{"compound": "AlMn2W", "space_group": "P4/mmm, No. 123", "method": "MACE-MPA-0 (machine-learned potential)", "ΔH_f [eV/atom]": -0.20}
{"compound": "NbS5Te3W3", "space_group": "P3m1, No. 156", "method": "HSE06+D3(BJ)", "remark": "doubtful: it includes the strain energy of another functional's geometry", "ΔH_f [eV/atom]": -0.66}
{"compound": "Pb2S5Se3W2", "space_group": "P3m1, No. 156", "method": "r²SCAN+rVV10", "ΔH_f [eV/atom]": -0.18}
{"compound": "Al4CdIn3Ir4Rh4", "space_group": "P-43m, No. 215", "method": "SevenNet-0 (machine-learned potential)", "ΔH_f [eV/atom]": -0.54}
{"compound": "MgLa2CoAg", "space_group": "P4/mmm", "method": "DFT (PBEsol)", "ΔH_f [eV/atom]": -0.09}
{"compound": "AsSeSn", "space_group": "Pnna, No. 52", "method": "PET-OMat-S (machine-learned potential)", "remark": "doubtful: it includes the strain energy of another functional's geometry", "ΔH_f [eV/atom]": -0.17}
{"compound": "NbSe2Te4W2", "space_group": "P3m1, No. 156", "method": "DFT (PBEsol)", "remark": "doubtful: it includes the strain energy of another functional's geometry", "ΔH_f [eV/atom]": -0.26}
{"compound": "BaCuMnTe3", "space_group": "P2_1/m, No. 11", "method": "SOGGA", "remark": "doubtful: it includes the strain energy of another functional's geometry", "ΔH_f [eV/atom]": -0.59}